Simulation summary

Na2CeS3 (C2/m) | r2SCAN | root-mean-square displacement of sodium atoms along a at 298 K: 0.147 Å | b-axis RMS displacement of Na at 298 K: 0.141 Å | rms displacement of Na along c at 298 K: 0.142 Å | root-mean-square displacement of cerium atoms along a at 298 K: 0.086 Å | b-axis RMS displacement of Ce at 298 K: 0.085 Å | rms displacement of Ce along c at 298 K: 0.099 Å